stannous telluride (P63/mmc) by optB86b-vdW (remark: doubtful) => electron band mass 1.10 m_e